First-principles data

[BEEF-vdW] monoclinic intermetallic Ca2Pd2Ga in C2/c, (100)-oriented surface, film thickness 19.1 Å: density of states within about 0.2 eV of the Fermi energy = 0.451 states/eV per atom
[SOGGA] tetragonal nickel diselenide (NiSe2) in I4_1/amd, (001)-oriented surface, film thickness 9.7 Å: density of states within about 0.2 eV of the Fermi energy = 0.553 states/eV per atom
[DFT (r2SCAN)] monoclinic scandium molybdenum nitride Sc5MoN6 in C2/m, (010)-oriented surface, film thickness 9.3 Å: density of states within about 0.2 eV of the Fermi energy = 0.510 states/eV per atom
[BLYP] tetragonal zirconium vanadium antimonide ZrVSb in I4/mmm, (100)-oriented surface, film thickness 8.0 Å: density of states within about 0.2 eV of the Fermi energy = 0.803 states/eV per atom
[r2SCAN+rVV10] tetragonal intermetallic TaRhNiZn in I-4m2, (100)-oriented surface, film thickness 5.8 Å: density of states within about 0.2 eV of the Fermi energy = 0.692 states/eV per atom
[DFT (LDA)] Ca2Au2Zn in P4/mbm, (100) surface, 11.0 Å film (remark: doubtful): density of states within about 0.2 eV of the Fermi energy = 0.473 states/eV per atom
[DFT (LDA)] potassium aluminum fluoride K2AlF6, (10-10) slab, slab thickness of about 10 Å, indexed in the ordered cell, K atoms nearest the surface replaced with Rb: density of states within about 0.2 eV of the Fermi energy = 1.440 states/eV per atom
[r2SCAN+SOC] MgRu2Sn2 in P4/mbm, (100) surface, 3.7 Å film (remark: doubtful): density of states within about 0.2 eV of the Fermi energy = 0.679 states/eV per atom
[DFT (r2SCAN)] tetragonal intermetallic Pt2Ni3 in I4/mmm, (110)-oriented surface, film thickness 5.7 Å: density of states within about 0.2 eV of the Fermi energy = 1.032 states/eV per atom, spin polarization ratio near the Fermi energy = -57.01 %, maximum site-projected spin moment = 1.060 μ_B
[HSEsol] monoclinic gold tin antimonide AuSn3Sb in P2_1/c, (010)-oriented surface, film thickness 8.9 Å: density of states within about 0.2 eV of the Fermi energy = 0.339 states/eV per atom
[rMS-RPBEl] rhombohedral intermetallic Ti2Mo5 in R-3m, (0001)-oriented surface, film thickness 12.7 Å: density of states within about 0.2 eV of the Fermi energy = 0.897 states/eV per atom
[HISS] MnNi2Zn in Fm-3m, (110) surface, 8.0 Å film: density of states within about 0.2 eV of the Fermi energy = 0.280 states/eV per atom, maximum site-projected spin moment = 4.329 μ_B